Calculated properties

Compound, System, Functional, Remark, Result
amorphous SiO2 with 4.1 OH per nm², "reaction O-H* + RuCp2 → O-Ru(C5H5)* + CpH (RuCp2 = bis(cyclopentadienyl)ruthenium) at a full inhibitor layer of trimethoxy(propyl)silane (bound by Si(nPr)(OMe)3 + H* → SiC5H13O2* + CH4O; 2.8 per nm²), less one molecule per cell,, 1.45 nm² cell", r2SCAN+rVV10, one patch of a glass that a learned potential made; the slab has a lower form, "reacting H···C separation at the transition state 1.40 Å; reacting Ru···O separation at the transition state 3.33 Å; reacting oxygen–hydrogen distance at the transition state, shortest of 3 0.98 Å; longest of 3 reacting O–H distances in the TS geometry 2.28 Å; reacting ruthenium–carbon distance at the transition state, shortest of 5 2.23 Å; longest of 5 reacting Ru–C distances in the TS geometry 2.95 Å"
amorphous Al₂O₃ surface with an OH density of 7.2 nm⁻², "reaction O-H* + AlMe3 → O-AlMe2* + CH4 (AlMe3 = trimethylaluminium) at a full inhibitor layer of (dimethylamino)trimethylsilane (bound by SiMe3(NMe2) + H* → SiC3H9* + C2H7N; 2.7 per nm²), lateral cell area: 1.11 nm²", r2SCAN+rVV10, one patch of a glass that a learned potential made; the slab has a lower form, reacting H···C separation at the transition state 1.33 Å; reacting Al···O separation at the transition state 2.89 Å; reacting O···H separation at the transition state 1.29 Å; reacting Al···C separation at the transition state 2.19 Å
clean (0001) facet of Co, "reaction [C6H5N]H* + Ru(EtCp)2 → [C6H5N]Ru(EtCp)* + EtCpH (Ru(EtCp)2 = bis(ethylcyclopentadienyl)ruthenium) at a full inhibitor layer of aniline (bound by aniline → C6H6N* + ½ H2; 2.0 per nm²), lateral cell area: 1.47 nm²", r2SCAN+rVV10, -, "reacting H···C separation at the transition state 1.24 Å; reacting Ru···N separation at the transition state 2.02 Å; reacting N···H separation at the transition state 1.50 Å; reacting ruthenium–carbon distance at the transition state, shortest of 5 2.16 Å; longest of 5 reacting Ru–C distances in the TS geometry 3.01 Å"
amorphous Si₃N₄ with 4.3×10¹⁴ cm⁻² NH₂ and 4.3×10¹⁴ cm⁻² NH, "reaction N-H* + Hf(MeCp)2Me(OMe) → N-Hf(MeCp)2(OMe)* + CH4 (Hf(MeCp)2Me(OMe) = methoxo(methyl)bis(methylcyclopentadienyl)hafnium) at a full inhibitor layer of acetic acid (bound by AcOH + NH2* → C2H3O2* + NH3; 4.3 per nm²), less one molecule per cell,, lateral cell area: 1.16 nm²", r2SCAN+rVV10, a spectator ligand has slipped on or left its metal; one patch of a glass that a learned potential made; the slab has a lower form, reacting H···C separation at the transition state 1.45 Å; reacting Hf···N separation at the transition state 2.47 Å; reacting N···H separation at the transition state 1.29 Å; reacting Hf···C separation at the transition state 2.42 Å
wurtzite CoO(0001) with 5.7 bridging OH per nm² (a model of native cobalt oxide), "reaction O-H* + Ru(EtCp)2 → O-Ru(EtCp)* + EtCpH (Ru(EtCp)2 = bis(ethylcyclopentadienyl)ruthenium) at a full inhibitor layer of aniline (bound by aniline + OH* → C6H6N* + H2O; 3.6 per nm²), lateral cell area: 1.40 nm²", r2SCAN+rVV10, an unconfirmed saddle; other bonds change too, "reacting H···C separation at the transition state 1.37 Å; reacting Ru···O separation at the transition state 2.16 Å; reacting O···H separation at the transition state 1.30 Å; reacting ruthenium–carbon distance at the transition state, shortest of 5 2.30 Å; longest of 5 reacting Ru–C distances in the TS geometry 3.65 Å"
amorphous HfO2 with 6.7 OH per nm², "reaction O-H* + Ru(tmm)(CO)3 → O-Ru(CO)3(tmm·H)* (Ru(tmm)(CO)3 = tricarbonyl(trimethylenemethane)ruthenium) at a full inhibitor layer of (dimethylamino)trimethylsilane (bound by SiMe3(NMe2) + H* → SiC3H9* + C2H7N; 2.5 per nm²), less one molecule per cell,, 1.19 nm² cell", r2SCAN+rVV10, one patch of a glass that a learned potential made, reacting H···C separation at the transition state 1.23 Å; reacting Ru···O separation at the transition state 3.10 Å; reacting O···H separation at the transition state 1.54 Å; reacting Ru···C separation at the transition state 2.55 Å
"model native oxide of Cu: Cu₂O(100), bridging OH coverage 5.6 per nm²", "reaction O-H* + Ru(tmm)(CO)3 → O-Ru(CO)3(tmm·H)* (Ru(tmm)(CO)3 = tricarbonyl(trimethylenemethane)ruthenium) at a full inhibitor layer of ethanol (bound by EtOH + OH* → C2H5O* + H2O; 5.6 per nm²), less one molecule per cell,, lateral cell area: 1.43 nm²", r2SCAN+rVV10, -, reacting H···C separation at the transition state 1.44 Å; reacting Ru···O separation at the transition state 2.26 Å; reacting O···H separation at the transition state 1.16 Å; reacting Ru···C separation at the transition state 3.10 Å
bare Ru(0001), "reaction [C5H6O2]H* + AlMe2(OiPr) → [C5H6O2]AlMe(OiPr)* + CH4 (AlMe2(OiPr) = isopropoxodimethylaluminium) at a full inhibitor layer of acetylacetone (enol) (bound by Hacac → C5H7O2* + ½ H2; 2.5 per nm²), 1.57 nm² cell", r2SCAN+rVV10, -, reacting H···C separation at the transition state 1.48 Å; reacting Al···O separation at the transition state 1.87 Å; reacting O···H separation at the transition state 1.23 Å; reacting Al···C separation at the transition state 2.09 Å
"hydroxylated m-ZrO₂(1̄11), bridging OH coverage 4.5 nm⁻²", "reaction [C4H10O3P]H* + Ru(EtCp)2 → [C4H10O3P]Ru(EtCp)* + EtCpH (Ru(EtCp)2 = bis(ethylcyclopentadienyl)ruthenium) at a full inhibitor layer of butylphosphonic acid (bound by BuPO3H2 + OH* → PC4H10O3* + H2O; 4.5 per nm²), lateral cell area: 1.33 nm²", r2SCAN+rVV10, the reference layer relaxed to a lower form, "reacting H···C separation at the transition state 1.37 Å; reacting Ru···O separation at the transition state 2.33 Å; reacting O···H separation at the transition state 1.22 Å; reacting ruthenium–carbon distance at the transition state, shortest of 5 2.20 Å; longest of 5 reacting Ru–C distances in the TS geometry 2.85 Å"
amorphous TiO₂ surface with an OH density of 4.1 nm⁻², "reaction O-H* + Ru(tmm)(CO)3 → O-Ru(CO)3(tmm·H)* (Ru(tmm)(CO)3 = tricarbonyl(trimethylenemethane)ruthenium) at a full inhibitor layer of pyridine (bound by pyridine + H* → C5H6N*; 1.4 per nm²), less one molecule per cell,, lateral cell area: 1.46 nm²", r2SCAN+rVV10, one patch of a glass that a learned potential made, reacting H···C separation at the transition state 1.98 Å; reacting Ru···O separation at the transition state 2.80 Å; reacting O···H separation at the transition state 0.98 Å; reacting Ru···C separation at the transition state 3.10 Å